According to r2SCAN+U, La2CoRuO6 in P21/c has a net spin moment of 0.00 μB per atom. According to r²SCAN, Sc6NiSe2 in P-62m has a net spin moment of 0.15 μB per atom.